First-principles data

Q: What does PBEsol on HSE06 geometries give for silicon-site nickel in 3C-SiC (space group F-43m) (3C polytype, charge -1, spin 3/2, about Td symmetry, nucleus: Ni with 4 C at 1.98 Å, part of the defect and with the most spin) (remark: transition-metal guests' couplings missed their lab check; the orbital term is left out, and may be large)?
A: The axial ⁶¹Ni hyperfine coupling b (A∥ = a + 2b) is 0.00 MHz.